{"compound": "tetragonal Mg₄ZnO₅", "space_group": "I4/m, No. 87", "system": "+2% biaxial strain in the (001) plane", "method": "rigid-ion Morse (force field)", "E_strain [meV per atom]": 7.064, "average of the two in-plane principal stresses (tension taken as positive) [GPa]": 5.694}
{"compound": "β-Y2Si2O7", "space_group": "C2/m", "system": "-0.5% uniaxial strain along [001]", "method": "DFT (PBE)", "E_strain [meV per atom]": 0.138, "uniaxial normal stress (compression negative) [GPa]": -0.600}
{"compound": "tetragonal CoPtNi₂Al₄", "space_group": "I4/mmm, No. 139", "system": "-1.5% biaxial strain in the (001) plane", "method": "EAM (force field)", "E_strain [meV per atom]": 0.201, "average of the two in-plane principal stresses (tension taken as positive) [GPa]": -0.145}
{"compound": "monoclinic AlIn₅As₆", "space_group": "Cm, No. 8", "system": "-1% uniaxial strain along [010]", "method": "PET-OMAD-S (machine-learned potential)", "E_strain [meV per atom]": 0.643, "uniaxial normal stress (compression negative) [GPa]": -0.734}
{"compound": "hexagonal Co₆ZrSiGe₅", "space_group": "P6mm, No. 183", "system": "+3% biaxial strain in the (0001) plane", "method": "MACE-MPA-0 (machine-learned potential)", "E_strain [meV per atom]": 24.47, "average of the two in-plane principal stresses (tension taken as positive) [GPa]": 9.313}
{"compound": "SiGe", "space_group": "R3m", "system": "-1% biaxial strain in the (11-20) plane", "method": "MACE-MPA-0 (machine-learned potential)", "E_strain [meV per atom]": 2.245, "average of the two in-plane principal stresses (tension taken as positive) [GPa]": -1.675}
{"compound": "calcite-type GaBO₃", "system": "-2.4% biaxial strain in the (0001) plane", "method": "DFT (PBEsol)", "E_strain [meV per atom]": 16.81, "average of the two in-plane principal stresses (tension taken as positive) [GPa]": -12.91}
{"compound": "monoclinic Mo₂Ti₂Si₃Ge", "space_group": "Pm, No. 6", "system": "+1% biaxial strain in the (001) plane, other dimensions held", "method": "PET-OMAD-S (machine-learned potential)", "E_strain [meV per atom]": 2.494, "average of the two in-plane principal stresses (tension taken as positive) [GPa]": 2.622}
{"compound": "trigonal CsBiRe₂O₈", "space_group": "P3̄m1, No. 164", "system": "+1.5% biaxial strain in the (0001) plane", "method": "PET-OMAD-S (machine-learned potential)", "E_strain [meV per atom]": 0.956, "average of the two in-plane principal stresses (tension taken as positive) [GPa]": 0.463}
{"compound": "tetragonal SrCaZrTiO₆", "space_group": "P4̄2c, No. 112", "system": "-1% uniaxial strain along [001]", "method": "rigid-ion Morse (force field)", "E_strain [meV per atom]": 1.306, "uniaxial normal stress (compression negative) [GPa]": -3.353}
{"compound": "monoclinic Y₄Sc₂InGaN₈", "space_group": "Cm, No. 8", "system": "-3.6% biaxial strain in the (001) plane", "method": "CHGNet 0.3.0 (machine-learned potential)", "E_strain [meV per atom]": 27.29, "average of the two in-plane principal stresses (tension taken as positive) [GPa]": -9.707}
{"compound": "ZnV2O6", "space_group": "C2/m", "system": "+0.8% biaxial strain in the (100) plane", "method": "DFT (PBE)", "remark": "doubtful: this method may have relaxed the cell to another structure than the given one", "E_strain [meV per atom]": 0.863, "average of the two in-plane principal stresses (tension taken as positive) [GPa]": 1.472}
{"compound": "tetragonal BaSe₃", "space_group": "P4̄2₁m, No. 113", "system": "+3% uniaxial strain along [100]", "method": "DFT (PBEsol)", "E_strain [meV per atom]": 2.562, "uniaxial normal stress (compression negative) [GPa]": 1.013}
{"compound": "monoclinic GaAl₂PAs₂", "space_group": "Cm, No. 8", "system": "-1.5% biaxial strain in the (001) plane", "method": "GFN1-xTB (tight binding)", "E_strain [meV per atom]": 3.493, "average of the two in-plane principal stresses (tension taken as positive) [GPa]": -1.724}
{"compound": "tetragonal InTe", "system": "+4.5% shear strain between [001] and [100]", "method": "DFT (PBEsol)", "E_strain [meV per atom]": 3.582, "stress in shear [GPa]": 0.825}
{"compound": "monoclinic YScSi₂O₇", "space_group": "C2, No. 5", "system": "+0.8% biaxial strain in the (100) plane", "method": "PET-OMAD-S (machine-learned potential)", "E_strain [meV per atom]": 0.959, "average of the two in-plane principal stresses (tension taken as positive) [GPa]": 1.561}